compound  space group  method  crystal density [g/cm3]  decomposition energy (negative if stable) [meV per atom]
TiO7N2  Cmc21, No. 36  r2SCAN+U+rVV10  2.60  67